DFT results

Within transition-state theory on rev-vdW-DF2//r²SCAN+rVV10, the reaction HfCl4 → HfCl3* + Cl* at a full inhibitor layer of diethyl disulfide (bound by Et2S2 → 2 C2H5S*; 2.5 per nm²) on Ru (0001), bare (1.57 nm² supercell, gas pressure 10 Pa) (remark: not checked against measurements; the inhibitors move aside, over an unknown barrier; the top may be a constrained point on the way into the layer; with estimated vibrations) is found to have a kB T² d ln k/dT for the reaction from the adsorbed state at 250 °C of 0.74 eV, a log10 of the surface reaction rate constant relative to the adsorbed state, k in s⁻¹, T = 250 °C of 6.0, a log10 kr (reverse reaction, kr in s⁻¹) at 250 °C of 1.6 and a log10 of the forward rate per site in s⁻¹ at 250 °C, ignoring the reverse reaction of -4.0.
The reaction O-H* + HfCpCl3 → O-HfCl3* + CpH (HfCpCl3 = trichloro(cyclopentadienyl)hafnium) on amorphous HfO2 with 6.7×10¹⁴ OH/cm² (1.19 nm² supercell, gas pressure 10 Pa) was studied in transition-state theory on r²SCAN+rVV10 (remark: this method missed its lab check on sticking probabilities; one patch of a glass that a learned potential made), where its kB T² d ln k/dT for the reaction from the adsorbed state at 250 °C equals 1.01 eV, its log10 of the prefactor of the reaction from the adsorbed state in s⁻¹ at 250 °C equals 13.4, its log10 of the surface reaction rate constant relative to the adsorbed state, k in s⁻¹, T = 250 °C equals 3.7, its log10 kr (reverse reaction, kr in s⁻¹) at 250 °C equals 8.8 and its log10 of the reactive sticking coefficient at 250 °C equals 0.0.
The reaction O-H* + HfCl4 → O-HfCl3* + HCl at a full inhibitor layer of tris(dimethylamino)(methyl)silane (bound by SiMe(NMe2)3 + H* → SiC5H15N2* + C2H7N; 1.4 per nm²), less one molecule per cell, on amorphous SiO2 with 4.1×10¹⁴ OH/cm² (1.45 nm² supercell, gas pressure 10 Pa) was studied in transition-state theory on HSE06-D3(BJ)//r²SCAN+rVV10 (remark: not checked against measurements; one patch of a glass that a learned potential made; the slab has a lower form; with estimated vibrations), where its kB T² d ln k/dT for the reaction from the adsorbed state at 250 °C equals 0.64 eV, its log10 of the surface reaction rate constant relative to the adsorbed state, k in s⁻¹, T = 250 °C equals 7.0, its log10 kr (reverse reaction, kr in s⁻¹) at 250 °C equals 9.7, its Ea,des of the gaseous product at 250 °C (Arrhenius) equals 0.37 eV, its base-10 logarithm of the product desorption rate constant in s⁻¹ at 250 °C equals 12.1 and its log10 of the reactive sticking coefficient at 250 °C equals 0.0.
The reaction Hf(NMe2)4 → C8H23HfN4* + H* (by C-H scission; Hf(NMe2)4 = tetrakis(dimethylamido)hafnium) at a full inhibitor layer of methanesulfonic acid (bound by MeSO3H → CH3SO3* + ½ H2; 5.4 per nm²), less one molecule per cell, on Cu (111), bare (1.48 nm² supercell, gas pressure 10 Pa) was studied in transition-state theory on rev-vdW-DF2//r²SCAN+rVV10 (remark: not checked against measurements; an unconfirmed saddle; the inhibitors move aside, over an unknown barrier; the reference layer relaxed to a lower form; with estimated vibrations), where its kB T² d ln k/dT for the reaction from the adsorbed state at 250 °C equals 0.43 eV, its log10 of the surface reaction rate constant relative to the adsorbed state, k in s⁻¹, T = 250 °C equals 9.0, its log10 kr (reverse reaction, kr in s⁻¹) at 250 °C equals 4.0 and its log10 of the reactive sticking coefficient at 250 °C equals -3.9.